DFT results

formula & symmetry & system & method & share of the lattice thermal conductivity that is tunnelling between modes at 300 K by the Boltzmann equation in r2SCAN+U, with one element's mass changed [%] & share of the heat-carrying phonons' scattering that is by four-phonon collisions at 300 K by the Boltzmann equation in r2SCAN+U, with one element's mass changed [%] & free path beyond which half of the heat is carried at 300 K by the Boltzmann equation in r2SCAN+U, with one element's mass changed [nm] & lattice thermal conductivity along a at 300 K by the Boltzmann equation in r2SCAN+U, with one element's mass changed [W/(m K)] & lattice thermal conductivity along b at 300 K by the Boltzmann equation in r2SCAN+U, with one element's mass changed [W/(m K)] & lattice thermal conductivity along c at 300 K by the Boltzmann equation in r2SCAN+U, with one element's mass changed [W/(m K)] \\
\hline
delafossite CuRhO2 & - & temperature: 300, mass of: O, mass: 40.0 & Boltzmann equation in r2SCAN+U, with O's mass set to 40 & 0.18 & 18.3 & 69.7 & 52.17 & 52.17 & 45.81 \\
CaCu2O4 & I41/a, No. 88 & temperature: 300, grain: 50, mass of: Ca, mass: 63.5 & Boltzmann equation in r2SCAN+U, with Ca's mass set to 63.5 & 2.19 & 3.6 & 64.4 & 15.04 & 15.04 & 19.32 \\
delafossite copper gallium oxide & - & temperature: 300, mass of: Ga, mass: 27.0 & Boltzmann equation in r2SCAN+U, with Ga's mass set to 27 & 0.64 & 13.3 & 42.8 & 31.47 & 31.47 & 45.41 \\
CuBO2 & I-4m2, No. 119 & temperature: 300, grain: 20, mass of: B, mass: 27.0 & Boltzmann equation in r2SCAN+U, with B's mass set to 27 & 0.35 & 13.8 & 51.8 & 94.09 & 94.09 & 53.20 \\
BaNiO2 & Cmcm, No. 63 & temperature: 300, mass of: Ba, mass: 300.0 & Boltzmann equation in r2SCAN+U, with Ba's mass set to 300 & 2.90 & 13.8 & 10.4 & 2.09 & 2.16 & 13.75 \\